DFT results

Crystal, Symmetry, Case, Functional, Remark, Result
Mg2ZnV2O8, C2/m, -, HSE06, -, bulk elastic modulus 124 GPa
Zr2Fe2In, P4/mbm, "Ta_Zr defect, 1 out of 12", r2SCAN+rVV10, -, electronic DOS in a window of about ±0.4 eV centered on the Fermi energy 0.700 states/eV per atom; spin polarisation near the Fermi level -8.70 %; total spin moment per cell 20.35 μ_B; largest single-site spin moment (m_max) 2.330 μ_B
PdCuZn2, P4/mmm, -, N12-SX, -, electronic DOS in a window of about ±0.4 eV centered on the Fermi energy 0.266 states/eV per atom
antiperovskite Cr3GaN, Pm-3m, -, LDA, -, electronic DOS in a window of about ±0.4 eV centered on the Fermi energy 1.085 states/eV per atom
Ba3PtAs4, C2/m, "Co_Pt defect, 1 out of 5", r²SCAN, "doubtful: the moment doesn't fit the electron count, so bands are partly filled on this k-mesh", total spin moment per cell 2.834 μ_B; largest single-site spin moment (m_max) 1.887 μ_B
elpasolite Cs2NaLaCl6, Fm-3m, "neutral Vac_Cs defect, calculated in a cell of 30 atoms", HSE06, -, total spin moment per cell 0.995 μ_B
SrAuAs, P-6m2, "(11-20) slab, 11.0 Å thick film", PBEsol, -, surface formation energy 0.86 J/m²
Mg5Zn4, I4/mmm, "(100) surface, 13.1 Å film", PBEsol, -, surface formation energy 0.79 J/m²